Simulation summary

crystal; case; functional; remark; result
amorphous gallium zinc oxide with an atomic Ga:Zn ratio of 1:2; "Zn atom (bonded to 4 O; 3.92 Å from the defect) at an O vacancy with one H 4.0 Å away (charge -1; as H on metal; the missing O was bonded to 1 Ga and 2 Zn; the metals nearest to the vacant site are Zn at 1.4 Å, Zn at 1.7 Å, Ga at 2.1 Å, Ga at 3.1 Å and Zn at 3.2 Å)"; LAK on r²SCAN geometries; "such values missed their lab check; a learned potential made the glass; metals trap two of the electrons, and in HSE06 such forms are almost never as stable as charge +1; the sign means little, as η is near 1"; ⁶⁷Zn quadrupole coupling constant (C_Q) 20.0 MHz
amorphous indium zinc oxide with an atomic In:Zn ratio of 1:3; "Zn atom (bonded to 4 O; 2.43 Å from the defect) at interstitial H (charge -1; as a hydroxyl; nearest metals Zn at 2.4 Å, Zn at 2.7 Å, Zn at 2.7 Å, In at 2.8 Å and In at 2.9 Å)"; DFT (r2SCAN); "such values missed their lab check; a learned potential made the glass; it may ionize in a larger cell; metals trap two of the electrons, and in HSE06 such forms are almost never as stable as charge +1; includes a lasting rearrangement of the glass; the sign means little, as η is near 1"; "⁶⁷Zn quadrupole coupling constant (C_Q) -19.8 MHz; electric-field-gradient (EFG) asymmetry η 0.96"
amorphous indium zinc oxide with an atomic In:Zn ratio of 1:2; Zn atom (bonded to 4 O at 1.95 to 2.03 Å) (the higher in coupling of 2 such), undefected host, quenched structure no. 3; LAK on r²SCAN geometries; "such values missed their lab check; a learned potential made the glass"; ⁶⁷Zn quadrupole coupling constant (C_Q) 17.6 MHz
amorphous indium zinc oxide with an atomic In:Zn ratio of 1:5; "Zn atom (bonded to 4 O and 1 H; to 5 O without the defect; 2.19 Å from the defect) at interstitial H (charge -1; as H on metal; nearest metals Zn at 1.6 Å, In at 1.9 Å, Zn at 2.2 Å, Zn at 3.1 Å and In at 3.2 Å)"; LAK on r²SCAN geometries; "such values missed their lab check; a learned potential made the glass; usually not the lowest form at this charge; includes a lasting rearrangement of the glass"; ⁶⁷Zn quadrupole coupling constant (C_Q) -20.3 MHz
amorphous gallium zinc oxide with an atomic Ga:Zn ratio of 1:5; "Zn atom (bonded to 4 O; 3.81 Å from the defect) at an O vacancy holding one H (charge +1; as H on metal; the missing O was bonded to 4 Zn; nearest metals Zn at 1.6 Å, Zn at 2.0 Å, Zn at 2.1 Å, Zn at 2.9 Å and Zn at 3.5 Å)"; DFT (r2SCAN); "such values missed their lab check; a learned potential made the glass"; "⁶⁷Zn quadrupole coupling constant (C_Q) 28.1 MHz; electric-field-gradient (EFG) asymmetry η 0.41"